LDA run on cation–anion codoped Pca2₁ Hf₀.₅Zr₀.₅O₂ (Sc on 3.12% of cation sites, F on 1.56% of anion sites), zero external stress, random alloy modelled by one Zr₁₆Hf₁₅ScO₆₃F SQS (remark: not checked against measurements) finished: isotropic aggregate bulk modulus, (K_V + K_R)/2 = 230 GPa, shear modulus (Voigt–Reuss–Hill average) = 114 GPa
GGA-PBEsol run on polar o-HfO₂ co-doped on the cation sublattice with Y (6.25%) and V (6.25%), zero external stress, random alloy modelled by one Hf₂₈Y₂V₂O₆₄ SQS (remark: not checked against measurements) finished: isotropic aggregate bulk modulus, (K_V + K_R)/2 = 185 GPa, shear modulus (Voigt–Reuss–Hill average) = 92 GPa
r2SCAN+rVV10 run on Ba-doped polar orthorhombic Hf₀.₇₅Zr₀.₂₅O₂ (Pca2₁) with Ba on 6.25% of cation sites and charge-compensating vacancies on 3.12% of O sites, zero external stress, random alloy modelled by one Hf₂₃Zr₇Ba₂O₆₂ SQS (remark: not checked against measurements) finished: isotropic aggregate bulk modulus, (K_V + K_R)/2 = 191 GPa, shear modulus (Voigt–Reuss–Hill average) = 101 GPa
r2SCAN+rVV10 run on Ho-doped tetragonal (P42/nmc) Hf₀.₅Zr₀.₅O₂ with Ho on 18.8% of cation sites and compensating vacancies on 4.69% of O sites, zero external stress, random alloy modelled by one Hf₁₃Zr₁₃Ho₆O₆₁ SQS (remark: not checked against measurements; the tetragonal cell is distorted, and is tetragonal only on average; nearer to cubic than to tetragonal) finished: isotropic aggregate bulk modulus, (K_V + K_R)/2 = 208 GPa, shear modulus (Voigt–Reuss–Hill average) = 89 GPa
HSE06 run on polar orthorhombic (Pca21) HfO2 with Sc on 6.25% of the cation sites and V on 6.25% of the cation sites, stress-free, one quasi-random Hf28Sc2V2O64 cell (remark: not checked against measurements; uncertain, as one strain is very soft) finished: isotropic aggregate bulk modulus, (K_V + K_R)/2 = 170 GPa, shear modulus (Voigt–Reuss–Hill average) = 86 GPa